{"formula": "orthorhombic Ti₂CSi", "sg": "Pmc2₁", "xc": "DFT (r2SCAN)", "a-axis length [Å]": 3.179, "b-axis lattice constant [Å]": 4.707, "lattice parameter c [Å]": 6.317, "density ρ [g/cc]": 4.773, "mean nearest-neighbour distance [Å]": 2.199}
{"formula": "orthorhombic HfW₄Si₇", "sg": "Amm2", "case": "at 4 GPa", "xc": "DFT (r2SCAN)", "a-axis length [Å]": 9.127, "b-axis lattice constant [Å]": 4.578, "lattice parameter c [Å]": 8.080, "density ρ [g/cc]": 10.92, "mean nearest-neighbour distance [Å]": 2.582, "average Hf-site bond length (10 nearest neighbors) [Å]": 2.700}
{"formula": "orthorhombic Cr₄Sc₂O₉", "sg": "Pbam", "xc": "PBE+U", "a-axis length [Å]": 6.539, "b-axis lattice constant [Å]": 8.281, "lattice parameter c [Å]": 6.534}
{"formula": "orthorhombic FePdTl₂F₇", "sg": "Imma", "xc": "PBE+U", "a-axis length [Å]": 7.998, "b-axis lattice constant [Å]": 11.08, "lattice parameter c [Å]": 8.460}
{"formula": "rhombohedral BiAgNCl", "sg": "R3m", "case": "at 1 GPa", "xc": "rev-vdW-DF2", "a-axis length [Å]": 3.617, "lattice parameter c [Å]": 20.39, "density ρ [g/cc]": 7.897, "mean nearest-neighbour distance [Å]": 2.507, "minimum first-shell coordination distance d_min of Cl [Å]": 2.698, "first-shell Cl bond distance (max.) [Å]": 2.698}
{"formula": "orthorhombic CdSSe₄", "sg": "Pmn2₁", "xc": "r2SCAN+D3(BJ)", "a-axis length [Å]": 7.634, "b-axis lattice constant [Å]": 7.159, "lattice parameter c [Å]": 6.990, "density ρ [g/cc]": 4.002, "mean nearest-neighbour distance [Å]": 2.349, "minimum first-shell coordination distance d_min of Se [Å]": 2.135}
{"formula": "rhombohedral ordered GeS₀.₇₅Te₀.₂₅", "sg": "R3̄m", "xc": "DFT (r2SCAN)", "a-axis length [Å]": 3.928, "lattice parameter c [Å]": 38.26, "density ρ [g/cc]": 5.011, "mean nearest-neighbour distance [Å]": 2.750}
{"formula": "monoclinic Ti₄CN₃", "sg": "C2/m", "xc": "DFT-PBEsol", "a-axis length [Å]": 9.920, "b-axis lattice constant [Å]": 2.987, "lattice parameter c [Å]": 5.174, "density ρ [g/cc]": 5.400, "mean nearest-neighbour distance [Å]": 2.105, "conventional unit-cell parameter β [degrees]": 100.0}